DFT results

GaCa3O [No. 221] (+0.8% equibiaxial strain in (001)) was studied in PBEsol (remark: doubtful: the k-mesh, or the interpolation on it, may be too coarse), where its strain energy per atom equals 0.799 meV per atom and its mean in-plane stress σ_∥ (positive = tensile) equals 0.707 GPa.